Simulation summary

With r2SCAN, we obtain for AuCuSn₂ (#146) (-1% biaxial strain in the (0001) plane) a DOS within ~0.4 eV of EF of 0.326 states/eV per atom, a ΔE vs. the undeformed cell of 2.560 meV per atom and an average in-plane stress (tensile positive) of -1.754 GPa.

With PBE, we obtain for CrMo₅N₆ (#164) a DOS within ~0.4 eV of EF of 0.564 states/eV per atom.